Computed values

Within r2SCAN, orthorhombic erbium rhodium germanide ErRhGe [Pnma] is found to have a σ<sub>abs</sub>/V for a small spherical nanoparticle in water at λ = 400–700 nm of 15 μm²/μm³ and a σ<sub>abs</sub>/V for a small spherical nanoparticle in water at λ = 700–1350 nm of 6.6 μm²/μm³.

Within r2SCAN+rVV10, rhombohedral Ca<sub>2</sub>NiRh intermetallic [R3m] is found to have a σ<sub>abs</sub>/V for a small spherical nanoparticle in water at λ = 400–700 nm of 20 μm²/μm³ and a σ<sub>abs</sub>/V for a small spherical nanoparticle in water at λ = 700–1350 nm of 9.2 μm²/μm³.